Simulation summary

hybrid DFT (HSE06) predicts that a substitutional Mn impurity at the B site (Mn(B)) in c-boron nitride (charge +2, spin 1, about Td symmetry, nucleus: B with 4 N at 1.56 to 1.57 Å, 3.63 Å from the atom with the most spin, mean of 6 alike) (remark: in a test radical the isotropic part was over 25% off the all-electron value) has a ¹¹B Fermi contact term A_iso of 0.27 MHz and a ¹¹B anisotropic hyperfine constant b (A∥ = a + 2b) of 0.62 MHz.